Calculated properties

We ran r²SCAN+rVV10 on one Ne atom in non-crystalline MgAl2O4 (energetically preferred site in one glass model, centered 2.46 Å from the nearest atom of the unperturbed network, closest approach Ne–Al at 2.51 Å, guest at rest) (remark: a learned potential made the glass) and found that its Bader atomic charge Q(Ne) is -0.06 e, its largest shift in position of a host atom is 0.09 Å and its strain energy of the glass network is 0.05 eV.

When one Ne atom in non-crystalline La2Si2O7 (at one cell's bottleneck, in a ring of 3 La, 2 Si and 5 O atoms, centred 1.39 Å from the nearest atom of the undisturbed glass, closest contact Ne to O 2.40 Å, at the transition state) is calculated with r²SCAN+rVV10 (remark: a learned potential made the glass; bonds of the glass change; the energy may include a settling of the glass; the top is approximate, as no saddle converged), the Bader atomic charge Q(Ne) is -0.04 e, the largest shift in position of a host atom is 1.33 Å and the strain energy of the glass network is 1.13 eV.

We ran r²SCAN+rVV10 on one Ne atom in non-crystalline HfAl2O5 (at one cell's bottleneck, in a ring of 2 Al, 2 Hf and 4 O atoms, centred 1.65 Å from the nearest atom of the undisturbed glass, closest contact Ne to Al 2.15 Å, at the transition state) (remark: a learned potential made the glass) and found that its Bader atomic charge Q(Ne) is -0.10 e, its largest shift in position of a host atom is 0.53 Å and its strain energy of the glass network is 0.79 eV.

When one Ne atom in non-crystalline TiSi2O6 (energetically preferred site in one glass model, centered 2.91 Å from the nearest atom of the unperturbed network, closest approach Ne–O at 3.11 Å, guest at rest) is calculated with r²SCAN+rVV10 (remark: a learned potential made the glass; bonds of the glass change; counted from a lower form of the glass), the Bader atomic charge Q(Ne) is -0.02 e, the largest shift in position of a host atom is 0.57 Å and the strain energy of the glass network is 0.00 eV.